Computed values

With r²SCAN-D4//ωB97X-D3(BJ), we obtain for gaseous Cu(acac)(OH2) (name: (acetylacetonato)(aqua)copper) (remark: not checked against measurements) an adiabatic electron affinity (the anion is in loosely held pieces) of 0.23 eV and an anion vertical detachment energy (the anion is in loosely held pieces) of 1.56 eV.
With ωB97M-V//ωB97X-D3(BJ), we obtain for gaseous (CH3)3CCO2 (remark: not checked against measurements) an adiabatic electron affinity of 3.34 eV.
With ωB97M-V//ωB97X-D3(BJ), we obtain for gaseous SnH(thf) (name: hydrido(tetrahydrofuran)tin) (remark: not checked against measurements) an adiabatic electron affinity (the anion is in loosely held pieces) of 0.83 eV.
With ωB97M-V//ωB97X-D3(BJ), we obtain for gaseous AsCl2 (name: arsenic dichloride) (remark: not checked against measurements; a ground state's spin is unsure) an adiabatic electron affinity of 1.76 eV and an anion vertical detachment energy of 1.92 eV.
With PBE0-D3(BJ)//ωB97X-D3(BJ), we obtain for gaseous ZrF4(NH3) (name: amminetetrafluorozirconium) (remark: not checked against measurements; the ion is at best metastable; a dipole-bound anion wouldn't show in this basis) an adiabatic electron affinity of -0.02 eV.
With r²SCAN-D4//ωB97X-D3(BJ), we obtain for gaseous Mo(O)H (name: hydridooxomolybdenum) (remark: not checked against measurements; a ground state's spin is unsure) an adiabatic electron affinity of 1.28 eV and an anion vertical detachment energy of 1.32 eV.
With B2GP-PLYP-D3(BJ)//ωB97X-D3(BJ), we obtain for gaseous NO (name: nitric oxide) an adiabatic electron affinity of 0.06 eV.
Calculations on gaseous PCl(OSiMe3) (name: chloro(trimethylsiloxo)phosphorus) with ωB97M-V//ωB97X-D3(BJ) (remark: not checked against measurements) yield an adiabatic electron affinity of 1.04 eV.
With CCSD(T)//ωB97X-D3(BJ), we obtain for gaseous ZrCpF (name: (cyclopentadienyl)fluorozirconium) (remark: not checked against measurements; a ground state's spin is unsure) an adiabatic electron affinity of 0.57 eV and an anion vertical detachment energy of 0.60 eV.
Calculations on gaseous CH2CN (name: cyanomethyl radical) with PBE0-D3(BJ)//ωB97X-D3(BJ) (remark: this method's mean absolute error is over its lab check's limit) yield an adiabatic electron affinity of 1.45 eV.
With ωB97M-V//ωB97X-D3(BJ), we obtain for gaseous Hf(CF3)Cl2 (name: dichloro(trifluoromethyl)hafnium) (remark: not checked against measurements; spin-contaminated) an adiabatic electron affinity of 1.64 eV.
With r²SCAN-D4//ωB97X-D3(BJ), we obtain for gaseous iPr (name: isopropyl radical) (remark: this method's mean absolute error is over its lab check's limit; more diffuse functions might bind the anion more; the ion is at best metastable) an adiabatic electron affinity of -0.42 eV.